Computed values

Within r2SCAN+rVV10//rev-vdW-DF2, MoCl₂_ads → MoCl_ads + Cl_ads on silicon-terminated Mo₃Si(110) (remark: this method puts whole depositions too far uphill) is found to have a reaction energy for separately adsorbed reactants and products of 0.24 eV.
the aqueous-phase reaction of the HF₂⁻ anion with the cyclic silicon nitride cluster Si(NH₂)₂NH(SiH₂NH) that breaks the Si–N bond of Si(NH₂)₂-NH (associative pathway, 3 additional explicit waters, etchant concentration 1 mol/L) was studied in PBE0-D3(BJ)/SMD//B3LYP-D4 (remark: this method missed its lab check; the change with temperature is unreliable; ωB97M-V's Si-N barriers are far below those from measured etch rates), where its log10 of the Eyring rate constant per bond (s⁻¹) at 80 °C and 1 M etchant equals 5.1.
Within ωB97X-D3(BJ), gaseous Si(CH2tBu)Cl3 (name: trichloro(neopentyl)silane) is found to have a zero-point vibrational energy (ZPVE) of 4.278 eV.
Within transition-state theory on r2SCAN-D4//PBE0-D3(BJ), the gas-phase reaction Si(NEtMe)4 + HF → SiF(NEtMe)3 + HNEtMe (remark: not checked against measurements; the barrier from the reactants' complex may be much higher) is found to have a log10 of the pseudo-first-order rate constant in s⁻¹ at 100 Pa of co-reactant and 200 °C of -1.3, a log10 of the pseudo-first-order rate constant in s⁻¹ at 100 Pa of co-reactant and 300 °C of -0.8 and a log10 of the pseudo-first-order rate constant in s⁻¹ at 100 Pa of co-reactant and 400 °C of -0.4.
Within LDA, TiO₂ in the rutile structure with La on 1 of the Ti sites and H on 1 of the interstitial sites in 8 formula units (energetically most favorable arrangement found, no external stress, P1 space group, axes of the rutile parent cell with a ≤ b, single-domain fixed-cell response at 0 K) (remark: the same calculation in r2SCAN+rVV10 missed its lab check; the rutile cell is partly reconstructed; undoped rutile TiO2 comes out much too soft) is found to have a lowest principal static k-value of 15.6, a middle eigenvalue of ε_static of 44.5 and a max. principal static k-value of 47.7.
the Σ77 (645)[11-2] symmetric tilt grain boundary in CsCl-type NiAl was studied in PBEsol + Landauer transport (remark: the same calculation in r2SCAN missed its lab check on pure metals' clean boundaries; a lower structure may exist), where its specific resistance equals 0.626 fΩ m², its mean electron reflectivity equals 40.2 % and its area-normalized Landauer conductance equals 0.6428 ×10¹⁵ S/m².
Within PBEsol ΔSCF on r2SCAN+rVV10 geometries, an N atom (in C9H24HfN3; bonded to 2 C and Hf; one of 2 alike) of the adsorbed product of the step Hf(NEtMe)4 → Hf(NEtMe)3* + NEtMe* on unpassivated silicon (100) in the p(2×2) tilted-dimer structure (adsorbate coverage of 0.85 per nm²) (remark: not checked against measurements; the product may have lower forms) is found to have a change in N 1s binding energy from its value for N bonded to 2 C and one Hf in tetrakis(ethylmethylamido)hafnium(IV) vapour of 0.58 eV.
the +2 charge state of a peroxide created by self-trapping of holes in a-In-Ga-O (In-to-Ga ratio of 3 to 1) (on atoms no more than a few Å from an O site at the VB top that originally had one Ga–O bond of 1.81 Å and In–O bonds of 2.08 and 2.09 Å) was studied in DD-PBE0 (remark: a learned potential made the glass; not checked against measurements, and a related check on crystals missed; a single hole may be bound too weakly; one site in one model), where its effective correlation energy U equals -0.72 eV.
Within rev-vdW-DF2, cyclo[CH2CH2CH2CH2CHCH] adsorbed on Ru(10-11) is found to have a ΔE_ZPE,ads of -0.08 eV, a net Bader charge of the adsorbate of -0.29 e, a change in work function due to adsorption of one adsorbate per 0.93 nm² of -0.90 eV and a highest-frequency harmonic mode of the adsorbate of 2975 cm⁻¹.
The reaction Si-O + H2O → Si-OH + H-O of one molecule with one Si-O bond in hydrogen-free silicon oxycarbide glass with 9 atomic percent carbon (simulated as Si₄₂C₁₀O₆₄) (attack on Si bonded to 4 O, cleaving one typical 1.61 Å bond to O that bridges 2 Si at 129°) was studied in r2SCAN+rVV10 (remark: the glass is a bond-switching model; the attacked bond doesn't fully break), where its ZPE correction to the TS energy (relative to the gas-phase molecule and the empty glass) equals -0.01 eV and its reaction-energy zero-point correction ΔZPE (free gas and pristine glass as reference) equals 0.11 eV.
Within GGA-PBEsol, the band of the symmetric N-C stretch of CH3 bonded to N (mixed with the rock of CH3 bonded to N; one mode per cell) at the reacting site before the step O-H* + O-SiMe2(NMe2)* → (O)2SiMe2* + HNMe2 (earlier: SiMe2(NMe2)2 binds at O-H and loses NMe2 as HNMe2) on a-SiO₂ with 4.1 surface OH sites per nm² (A_cell = 1.5 nm²) (remark: such values missed their lab check in r2SCAN+rVV10; one small patch, and a learned potential made the glass) is found to have a harmonic wavenumber of 950 cm⁻¹.
Within transition-state theory on r2SCAN+rVV10, the reaction Ru(tmm)(CO)3 → Ru(tmm)(CO)2* + CO (Ru(tmm)(CO)3 = tricarbonyl(trimethylenemethane)ruthenium) at a full inhibitor layer of aniline (bound by aniline + OH* → C6H6N* + H2O; 4.2 per nm²) on Cu native-oxide surrogate, Cu₂O(100) with 5.6 bridging OH per square nanometer (cell footprint 1.43 nm², gas pressure set to 10 Pa) (remark: not checked against measurements; from a constrained structure, not a true saddle; with estimated vibrations) is found to have a log10 of the frequency factor for reaction of the adsorbed molecule in s⁻¹ at 250 °C of 12.4 and a base-10 logarithm of the unimolecular rate constant from the adsorbed state in s⁻¹ at 250 °C of -27.8.
gaseous BOCl2⁺ (singlet, rearranged, cation of: dichlorooxoboron) was studied in ωB97X-D3(BJ), where its mode 1 harmonic frequency (6 modes sorted low to high) equals 80 cm⁻¹, its mode 2 harmonic frequency (6 modes sorted low to high) equals 377 cm⁻¹, its mode 3 harmonic frequency (6 modes sorted low to high) equals 408 cm⁻¹, its mode 4 harmonic frequency (6 modes sorted low to high) equals 548 cm⁻¹, its mode 5 harmonic frequency (6 modes sorted low to high) equals 912 cm⁻¹ and its mode 6 harmonic frequency (6 modes sorted low to high) equals 1835 cm⁻¹.
Within transition-state theory on rev-vdW-DF2//r2SCAN+rVV10, the reaction Mo(CO)6 → Mo(CO)5* + CO* on pristine Mo(110) (cell footprint 1.12 nm², gas pressure set to 10 Pa) (remark: this method missed its lab check on sticking probabilities; a higher saddle may lie on the way; the adsorbed molecule has a nearly broken bond) is found to have an Arrhenius activation energy for reaction from the adsorbed state (250 °C) of 0.13 eV and a base-10 logarithm of the unimolecular rate constant from the adsorbed state in s⁻¹ at 250 °C of 11.2.
Within r2SCAN ΔSCF on r2SCAN+rVV10 geometries, a C atom (bonded to H, N and C; one of 2 alike) of intact adsorbed pyridine on F-terminated amorphous Al₂O₃ (7.2 F nm⁻²) (adsorbate coverage of 0.90 per nm²) (remark: not checked against measurements; one small patch, and a learned potential made the glass; the surface is metastable, as it has a lower form) is found to have a core-level C 1s binding-energy shift (relative to C bonded to H, N and C in gaseous pyridine) of 1.35 eV, an initial-state part of the C 1s shift (relative to C bonded to H, N and C in gaseous pyridine) of 2.22 eV and a final-state (screening) part of the C 1s shift (relative to C bonded to H, N and C in gaseous pyridine) of -0.87 eV.
Within GGA-PBEsol, P on the Cu site at the metastable symmetric Σ5 [001] tilt boundary with (310) boundary plane in θ-CuAl₂ (one impurity atom per 0.91 nm²) (remark: not checked against measurements) is found to have a free-surface minus interface segregation energy per solute atom (Rice-Wang, negative = embrittling), with the most stable site on either fracture surface of -0.85 eV.
Within HSE, a Fe substitutional on Zr in monoclinic ZrO₂ (charge -1, spin 5/2, about C1 symmetry, nucleus: O with 2 Zr at 2.03 to 2.04 Å and 1 Fe at 2.05 Å, 2.05 Å from the atom with the most spin) is found to have a smallest-magnitude principal value of the ¹⁷O hyperfine tensor of -7.11 MHz, a principal component of A(¹⁷O) with the second-largest magnitude of -8.39 MHz, a principal component of A(¹⁷O) with the largest absolute value of -18.4 MHz and an A_iso^core(¹⁷O) of 3.29 MHz.
Within ωB97X-D3(BJ), gaseous SbF3 (name: antimony trifluoride) is found to have a Sb partial atomic charge (Hirshfeld) of 0.74 e and a partial charge per F atom (Hirshfeld) of -0.25 e.
the gas-phase dissociation Co(O2CH)2⁻ (rearranged) → Co(O2CH) + O2CH⁻ was studied in ωB97M-V//ωB97X-D3(BJ) (remark: not checked against measurements), where its reaction energy for dissociation at 0 K equals 2.77 eV.
Within HSE06-D3(BJ)//r2SCAN+rVV10, the reaction Hf* + 4 F* + 4 HCl(g) → Hf vacancy + HfCl4(g) + 4 HF(g) at a top Hf atom (originally bonded to 6 F) on HfF₄ (100) surface (A = 1.52 nm² per surface cell) (remark: r2SCAN+rVV10 missed its lab check on which materials etch) is found to have an overall reaction energy per atom removed of 3.72 eV.
Within transition-state theory on rev-vdW-DF2//r2SCAN+rVV10, the etch step (*Ge)(*GeH)GeF2 + HF(g) → (*Ge)GeF3 + *GeH2 (HF breaking the Ge-Ge chain bond; once the site has reacted with 1 HF) on Ge(110) surface with each topmost Ge atom bonded to one H atom (1.36 nm² slab model) (remark: r2SCAN+rVV10 missed its lab check on barriers) is found to have a decadic logarithm of the barrier-crossing frequency per vacant site in s⁻¹ from the gas at 1 Torr and 25 °C of -15.2, a decadic logarithm of the barrier-crossing frequency per vacant site in s⁻¹ from the gas at 1 Torr and 250 °C of -7.6, a decadic logarithm of the barrier-crossing frequency per vacant site in s⁻¹ from the gas at 1 Torr and 600 °C of -3.4, a log10 of the rate constant in s⁻¹ for passage from the adsorbed state through the TS at 25 °C of -10.6, a log10 of the rate constant in s⁻¹ for passage from the adsorbed state through the TS at 250 °C of -1.0 and a log10 of the rate constant in s⁻¹ for passage from the adsorbed state through the TS at 600 °C of 4.2.
Within r²SCAN, an O atom (bonded to 3 Ga and 1 Zn; 3.47 Å from the defect) at an O vacancy (charge +2; the missing O was bonded to 1 In and 2 Ga; nearest metals In at 2.1 Å, Ga at 2.3 Å, Ga at 2.5 Å, Ga at 2.6 Å and Ga at 3.5 Å) in amorphous In-Ga-Zn oxide (In:Ga:Zn = 2:3:1) (remark: not checked against measurements; a learned potential made the glass; without the cell's charged background, about 0.2 eV higher per unit of positive charge; with the core hole its sign may differ) is found to have an O 1s BE shift (initial state only) vs. mean O BE of the defect-free film of -0.05 eV and an initial-state O 1s core-level shift (CLS) from the same atom's binding energy in the pristine structure of -0.44 eV.
Within r2SCAN+rVV10, the reaction Ru(EtCp)2 → C14H17Ru* + H* (dissociative adsorption) on Ir(111), with a quarter layer of O in fcc hollows (2×2) (lateral cell area of 1.02 nm²) (remark: this method missed its lab check on barriers; a higher saddle may lie on the way) is found to have an activation barrier from the adsorbed state of 1.02 eV, a TS energy vs. separated reactants of -0.68 eV, a reverse barrier height Eb,rev of 0.29 eV and an effective energy barrier (largest climb from any state to any later state on the path) of 1.02 eV.
Within optB88-vdW//r2SCAN+rVV10, butanethiol adsorbed on pristine W(110) (slab cell with a surface area of 1.13 nm²) (remark: not checked against measurements) is found to have a molecular E_ads, negative for exothermic adsorption of -1.83 eV.